Simulation summary

KAuC2 [P4/mmm]
functional: r2SCAN
volume: 23.5 Å³ per atom

Sc2InN3 [I4/mmm], +2.25% biaxial strain in the (001) plane, other dimensions held
functional: B3LYP
calculated band gap: 2.11 eV

BaAg2F8 [I422]
functional: optB88-vdW
volume: 17.7 Å³ per atom

ScInS2 [R-3m]
functional: PET-OMAD-S (machine-learned potential)
volume: 21.6 Å³ per atom

AgMgBi [C2/m]
functional: HSE06
remark: doubtful: it includes the strain energy of another functional's geometry
formation energy: -0.12 eV per atom

V6PtIn [Pm-3]
functional: PBEsol+DMFT
largest lasting moment of a d shell in the paramagnet: 0.402 μB
largest instantaneous moment of a d shell: 1.948 μB
mass enhancement of the quasiparticles: 1.400

ZnVN2 [R-3m]
functional: r²SCAN+D3(BJ)-ATM
formation energy: -0.54 eV per atom

ordered YSc0.5In0.5N2 [Pmmm]
functional: PET-MAD-S 1.6 (machine-learned potential)
bulk modulus: 171 GPa